Calculated properties

| Compound | Case | Theory | Remark | Mean length of the stretching bonds [Å] | Cartesian force constant between the bond's two atoms (along the bond) [eV/Å²] | Share of the named motion in the band [%] | Hydrogen-bond length from H to O [Å] |
|---|---|---|---|---|---|---|---|
| hydroxylated α-cristobalite SiO2(101) (single silanols, 4.9 OH/nm²) | band of the O-H stretch of weakly hydrogen-bonded OH bonded to Si (mixed with the O-H stretch of weakly hydrogen-bonded OH bonded to La and Si; one mode per cell) at the reacting site after the step La-O-H* + Hf(NMe2)4 → La-O-Hf(NMe2)3* + HNMe2 (earlier: LaCp3 binds at O-H and loses Cp as CpH, then H2O replaces the grafted group's Cp with OH, releasing CpH (twice)), 1.6 nm² cell | r²SCAN+rVV10 | other bonds also changed, which the equation doesn't show; the product may have lower forms | 0.969 | 46.8 | 79 | 2.34 |